Crystal & Symmetry & experiment & Theory & Result \\
\hline
Li2FeN2 & Ibam, no. 72 & - & DFT-r2SCAN & shear modulus 52 GPa; Young's modulus 130 GPa \\
ThPtH6 & P-6 & - & DFT-r2SCAN & magnetic moment 0.0 μB/atom \\
LuHf2TaO8 & P1, no. 1 & - & DFT-r2SCAN & formation energy -3.6 eV/atom \\
NaGaS2 & I222, no. 23 & - & r2SCAN+rVV10 & volume 26 Å³/atom \\
Rb2Sr2NF3 & R-3m, no. 166 & - & r2SCAN+rVV10 & volume 20 Å³/atom \\
AlSb & R-3m & AlSb (zincblende, F-43m): formation enthalpy -50.4 kJ/mol (298.15 K) & DFT-PBE & formation energy -0.1 eV/atom \\
NaLiTa2O6 & Immm, no. 71 & - & DFT-r2SCAN & density 7.26 g/cm³; energy above competing phases 21 meV/atom; cohesive energy 6.46 eV/atom \\
Mo2CF2 & P-3m1, no. 164 & - & r2SCAN+rVV10 & density 6.79 g/cm³; cohesive energy 5.53 eV/atom \\